Simulation summary

formula & symmetry & theory & result \\
\hline
NaTi2O4 & Pnma & r²SCAN+U & formation energy per atom -3.02 eV/atom \\
CrNiPd14 & Amm2 & r²SCAN & mean atomic volume 14.7 A^3/atom \\
Rb5NbS4Cl2 & #38 & r²SCAN+rVV10 & 4p orbital population per Rb atom (occupied states) 6.0; centre of gravity of the occupied Rb 4p states with respect to the top of the valence band -10.01 eV; 4d orbital population per Nb atom (occupied states) 3.8; 3p orbital population per S atom (occupied states) 4.9; centre of gravity of the occupied S 3p states with respect to the top of the valence band -1.24 eV; 3p orbital population per Cl atom (occupied states) 5.8 \\
Zr4Zn3 & #191 & r²SCAN & magnetic moment per atom 0.00 μB/atom \\
Nb5IrPt4 & #123 & r²SCAN & formation energy per atom -0.69 eV/atom \\
VMnRh2 & P4/mmm & r²SCAN & second-order elastic constant C11 223 GPa; second-order elastic constant C12 123 GPa; second-order elastic constant C13 165 GPa; second-order elastic constant C33 282 GPa; second-order elastic constant C44 104 GPa; second-order elastic constant C66 110 GPa \\
Li2PdBr5 & #63 & r²SCAN+rVV10 & calculated bandgap energy 0.00 eV \\
MgFeAl6Si2O12(BO3)2 & #26 & r²SCAN+U & electron effective mass along the c axis 0.93 m₀; me* along a 1.1 m₀; electron effective mass along the b axis 1.1 m₀ \\
LaRhAg & #51 & r²SCAN & interband ε2 at 3 eV 12; interband ε2 at 5 eV 6.1 \\
Sc2Au6Zn & P42/mnm & r²SCAN & ωp 4.01 eV; RMS Fermi velocity 5.58 ×10⁵ m/s; ρ·λ 18.4 ×10⁻¹⁶ Ω m²; minimum plasma energy ħω_p 3.77 eV; maximum plasma frequency 4.45 eV; ρλ product along the best axis 16.3 ×10⁻¹⁶ Ω m² \\
Ti4ZnC2Bi & #187 & r²SCAN & ωp 3.80 eV; RMS Fermi velocity 3.89 ×10⁵ m/s; ρ·λ 14.6 ×10⁻¹⁶ Ω m²; minimum plasma energy ħω_p 1.91 eV; maximum plasma frequency 4.45 eV; ρλ product along the best axis 11.1 ×10⁻¹⁶ Ω m² \\
ordered Cd0.5Zn0.5O & #160 & r²SCAN & incompressibility 121 GPa \\